First-principles data

| Compound | Case | Method | Isotropic ¹⁷O HFCC [MHz] | Oxygen-17 anisotropic hyperfine constant b, defined by A∥ = a + 2b [MHz] | C_Q(¹⁷O) [MHz] | EFG asymmetry parameter η | Integrated spin magnetization in the atom's Voronoi volume [electrons] | Atomic p spin population ρ_p (PAW sphere) [electrons] |
|---|---|---|---|---|---|---|---|---|
| low quartz (SiO2) | nitrogen-germanium pair (NO–GeSi), charge 0, spin 1/2, about C1 symmetry, nucleus: O with 2 Si at 1.60 to 1.61 Å, 2.66 Å from the atom with the most spin | HSE | -3.36 | -1.34 | -5.28 | 0.29 | 0.006 | 0.005 |